Calculated properties

the third transition state in the aqueous cleavage of the Si-Si bond of Si(OH)3-Si(SiH3)2GeH3 (a cluster model of SiGe) by HF (3 further explicit waters, etchant at 1 mol/L, associative path; at this point: H transfer) was studied in ωB97M-V/SMD//B3LYP-D4, where its intrinsic atomic orbital partial charge on the central silicon atom equals 2.01 e and its IAO charge q(Si) of the leaving atom equals -0.38 e.